At the r²SCAN + spin-orbit coupling + Boltzmann transport with a constant mean free path level, Y3Zn11 (Immm) (r2SCAN-optimized geometry with lattice parameters a < b < c) (remark: the same calculation in r2SCAN missed its lab check; a component's sign depends on the scattering that is assumed) shows an ordinary weak-field Hall coefficient at 295 K (negative if electron-like) (field along a) of 4.11 ×10⁻¹⁰ m³/C, an ordinary weak-field Hall coefficient at 295 K (negative if electron-like) (field along b) of 0.129 ×10⁻¹⁰ m³/C, an ordinary weak-field Hall coefficient at 295 K (negative if electron-like) (field along c) of 0.761 ×10⁻¹⁰ m³/C and an ordinary weak-field Hall coefficient at 295 K (negative if electron-like) (averaged over directions) of 1.67 ×10⁻¹⁰ m³/C.
According to r²SCAN + Boltzmann transport with a constant relaxation time, TiGeSb (P4/nmm) (r²SCAN geometry) (remark: this method missed its lab check on Hall coefficients for a constant mean free path; a component's sign depends on the scattering that is assumed; so anisotropic that a polycrystal's value can lie far from the mean) has an ordinary weak-field Hall coefficient at 295 K (negative if electron-like) (field along a) of -0.875 ×10⁻¹⁰ m³/C, an ordinary weak-field Hall coefficient at 295 K (negative if electron-like) (field along c) of 2.39 ×10⁻¹⁰ m³/C and an ordinary weak-field Hall coefficient at 295 K (negative if electron-like) (averaged over directions) of 0.215 ×10⁻¹⁰ m³/C.
According to PBEsol + Boltzmann transport with a constant mean free path, HfAu (P4/nmm) (r²SCAN geometry) (remark: the same calculation in r2SCAN missed its lab check; a component's sign depends on the scattering that is assumed) has an ordinary weak-field Hall coefficient at 295 K (negative if electron-like) (field along a) of 1.17 ×10⁻¹⁰ m³/C, an ordinary weak-field Hall coefficient at 295 K (negative if electron-like) (field along c) of 0.627 ×10⁻¹⁰ m³/C and an ordinary weak-field Hall coefficient at 295 K (negative if electron-like) (averaged over directions) of 0.987 ×10⁻¹⁰ m³/C.
At the PBEsol + Boltzmann transport with a constant mean free path level, Zr5AlSn3 (P6_3/mcm) (r²SCAN geometry) (remark: the same calculation in r2SCAN missed its lab check; so anisotropic that a polycrystal's value can lie far from the mean) shows an ordinary weak-field Hall coefficient at 295 K (negative if electron-like) (field along a) of -0.739 ×10⁻¹⁰ m³/C, an ordinary weak-field Hall coefficient at 295 K (negative if electron-like) (field along c) of 10.5 ×10⁻¹⁰ m³/C and an ordinary weak-field Hall coefficient at 295 K (negative if electron-like) (averaged over directions) of 3.02 ×10⁻¹⁰ m³/C.
At the r²SCAN + Boltzmann transport with a constant mean free path level, C14 Laves phase LuOs2 (r²SCAN geometry) (remark: this method missed its lab check; a component's sign depends on the scattering that is assumed; so anisotropic that a polycrystal's value can lie far from the mean) shows an ordinary weak-field Hall coefficient at 295 K (negative if electron-like) (field along a) of 1.23 ×10⁻¹⁰ m³/C, an ordinary weak-field Hall coefficient at 295 K (negative if electron-like) (field along c) of 1.73 ×10⁻¹⁰ m³/C and an ordinary weak-field Hall coefficient at 295 K (negative if electron-like) (averaged over directions) of 1.40 ×10⁻¹⁰ m³/C.
At the r²SCAN + Boltzmann transport with a constant mean free path level, 1T'-tantalum(IV) telluride (C2/m) (r2SCAN-relaxed structure, b < c < a) (remark: this method missed its lab check; without dispersion, so weakly bound layers or chains may lie too far apart; the bands' parts of the mean Hall coefficient nearly cancel, so unequal scattering could change even its sign; so anisotropic that a polycrystal's value can lie far from the mean) shows an ordinary weak-field Hall coefficient at 295 K (negative if electron-like) (averaged over directions) of -5.07 ×10⁻¹⁰ m³/C.
According to r²SCAN + spin-orbit coupling + Boltzmann transport with a constant relaxation time, LiCu2Sn (P6_3/mmc) (r²SCAN geometry) (remark: the same calculation in r2SCAN missed its lab check on Hall coefficients for a constant mean free path) has an ordinary weak-field Hall coefficient at 295 K (negative if electron-like) (field along a) of 1.59 ×10⁻¹⁰ m³/C, an ordinary weak-field Hall coefficient at 295 K (negative if electron-like) (field along c) of 4.24 ×10⁻¹⁰ m³/C and an ordinary weak-field Hall coefficient at 295 K (negative if electron-like) (averaged over directions) of 2.48 ×10⁻¹⁰ m³/C.
According to r²SCAN + Boltzmann transport with a constant relaxation time, TiIrSi (Pnma) (after r2SCAN structural relaxation, unit cell with b < a < c) (remark: this method missed its lab check on Hall coefficients for a constant mean free path; a component's sign depends on the scattering that is assumed) has an ordinary weak-field Hall coefficient at 295 K (negative if electron-like) (field along a) of -1.36 ×10⁻¹⁰ m³/C, an ordinary weak-field Hall coefficient at 295 K (negative if electron-like) (field along b) of -0.972 ×10⁻¹⁰ m³/C, an ordinary weak-field Hall coefficient at 295 K (negative if electron-like) (field along c) of -1.22 ×10⁻¹⁰ m³/C and an ordinary weak-field Hall coefficient at 295 K (negative if electron-like) (averaged over directions) of -1.19 ×10⁻¹⁰ m³/C.